DFT results

DD-r²SCAN gives interstitial C in monoclinic ZrO2 (P21/c) (net spin 1 μB at charge +3 and 0 μB at charge +2, in a metastable form at charge +2) (remark: one charge is never the lowest (negative U); the host also self-traps holes; such values missed their lab check) a classical (Franck-Condon) emission energy for radiative hole capture at charge +2 of 1.11 eV and a vertical photoionization energy for hole emission from charge state +3 of 4.81 eV. DD-r²SCAN predicts that interstitial W in monoclinic HfO2 (P21/c) (net spin 0 μB at charge +2 and 1 μB at charge +1) (remark: a lower electronic state was found; the host also self-traps holes; such values missed their lab check) has a classical (Franck-Condon) emission energy for radiative hole capture at charge +1 of 3.01 eV and a vertical photoionization energy for hole emission from charge state +2 of 5.78 eV. HSE06 predicts that a Sb substitutional neighboring a Te substitutional in elemental silicon (μ$_{tot}$(q = +3) = 0 μB, μ$_{tot}$(q = +2) = 1 μB) (remark: the pair isn't bound at some charges; such energies were too low in their lab check) has a vertical transition energy for radiative electron capture, initial charge state +3 of 0.90 eV and a vertical photoionization energy for hole emission from charge state +3 of 0.24 eV. DD-r²SCAN gives a Ga dopant on an Al site neighboring a N vacancy in aluminium nitride (μ$_{tot}$(q = +3) = 0 μB, μ$_{tot}$(q = +2) = 1 μB) (remark: such values missed their lab check) a vertical transition energy for radiative electron capture, initial charge state +3 of 4.15 eV, a vertical defect-to-conduction-band transition energy, initial charge +2 of 6.49 eV, a classical (Franck-Condon) emission energy for radiative hole capture at charge +2 of 0.15 eV and a vertical photoionization energy for hole emission from charge state +3 of 2.50 eV. DD-r²SCAN predicts that Y on Zr's site next to interstitial H in HfZrO4 (Pc) (net spin 1 μB at charge -1 and 0 μB at charge -2, in a metastable form at charge -2) (remark: one charge is never the lowest (negative U); the host also self-traps holes; such values missed their lab check) has a classical (Franck-Condon) emission energy for radiative hole capture at charge -2 of 1.08 eV.